Calculated properties

Q: What does PBEsol give for CsKTe in P42/mmc?
A: The elastic stiffness constant C13 is 8.68 GPa, the elastic stiffness constant C33 is 19.68 GPa, the elastic stiffness constant C44 is 3.21 GPa, the ν (Hill average) is 0.349, the longitudinal wave velocity of the polycrystalline aggregate is 2.375 km s⁻¹ and the shear sound speed (polycrystalline) is 1.144 km s⁻¹.

Q: What does r2SCAN+D3(BJ) give for Rb₂CaBrClI₂ in Immm, no. 71?
A: The cell volume per atom is 39.3 Å^3/atom.